{"formula": "InAl2Sb3 (indium aluminum antimonide)", "sg": "Cc, no. 9", "case": "(0 1 0)-oriented surface, thickness t = 6.7 Å", "xc": "HISS+SOC", "E_vac − E_VBM [eV]": 5.3}